Within r²SCAN+SOC, Sb substituting for Ge (site 1 of 4) in Sn2Si5Ge7 [I-4m2] (1 in 14) (remark: doubtful: it includes the strain energy of another functional's geometry) is found to have a substitution energy E_sub of 1.04 eV.
Ga_B (9-fold site) in monoclinic NbZrB2 [#5] (1 out of 14) was studied in PET-OMat-S (machine-learned potential), where its substitution energy E_sub equals 1.90 eV.
Fe substituting for Mo in MoNi2Si3 [Pmc21] (1 in 4) was studied in r²SCAN+rVV10, where its substitution energy E_sub equals 1.04 eV.
Within r2SCAN meta-GGA, Al_Zn (site 2 of 2) in orthorhombic GaZn3Hf2 [#69] (1 out of 18) is found to have a substitution energy E_sub of -0.30 eV.
Cu_Pd (11-fold site) in monoclinic GaPd6Ca2 [#12] (1 out of 24) was studied in PET-OMat-S (machine-learned potential), where its substitution energy E_sub equals 0.43 eV.
P_As in a sheet of SnAsTe3 (1 out of 7) was studied in HSE06 hybrid DFT (remark: doubtful: the cells may differ in a second way, such as a distortion that only some of them made, so their differences needn't come from the stated change), where its substitution energy E_sub equals 0.20 eV.
Pb_Bi in triclinic CrBiS3 [#2] (1 out of 6) was studied in r2SCAN meta-GGA (remark: doubtful: it includes the strain energy of another functional's geometry), where its substitution energy E_sub equals -0.06 eV.
Within r²SCAN+rVV10, P substituting for S (site 4 of 8) in WMo4S8Se2 [Cm] (1 in 24) is found to have a substitution energy E_sub of 1.81 eV.
Zn_Cu (next to 4 As and 6 Cu) in rhombohedral Cu4CaAs2 [#166] (1 out of 16) was studied in GAM (remark: doubtful: it includes the strain energy of another functional's geometry), where its substitution energy E_sub equals 0.17 eV.
Within r²SCAN+rVV10, Br_O in delafossite silver aluminium oxide [#166] (1 out of 14) is found to have a substitution energy E_sub of 5.34 eV.
Within HSE06+D3(BJ), W_Si in orthorhombic silicon(IV) selenide (1 out of 16) (remark: doubtful: it includes the strain energy of another functional's geometry) is found to have a substitution energy E_sub of 2.82 eV.
B substituting for Zn (site 2 of 4) in Zn4S3Se [Pmc21] (1 in 16) was studied in DFT (PBEsol), where its substitution energy E_sub equals 3.31 eV.